Simulation summary

Fe substituting for Hf in free-standing monolayer 1T-HfSe2 by rev-vdW-DF2 (remark: such values missed their lab check) => transition level above valence band (-1/-2) 0.76 eV, transition level below conduction band (-1/-2) -0.19 eV, transition level relative to the vacuum level (-1/-2) -4.93 eV
monoclinic hafnium oxide in P2_1/c, No. 14, W in an interstitial position, most stable configuration of each charge state by DFT-r2SCAN (remark: not checked against measurements) => transition level above valence band (+2/+1) 3.10 eV, pressure coefficient of the transition level's height above the valence band (+2/+1) 26 meV/GPa, pressure coefficient of the transition level's depth below the conduction band (+2/+1) -20 meV/GPa
an extra Sb atom in amorphous La2O3, mean over cells' lowest sites by r2SCAN+rVV10 on r2SCAN geometries (remark: not checked against measurements; a learned potential made the glass) => transition level above valence band (+3/-1) 2.23 eV
InAl3P4 in P-43m, interstitial Si, an ordered alloy by G₀W₀@r2SCAN + r2SCAN relaxation energies (remark: a lower state may be missing; the guest may have taken a host atom's site; an unsure finite-size correction; the host's gap may be too narrow; not converged with the cell's size; not checked against measurements) => transition level above valence band (+4/+2) 0.70 eV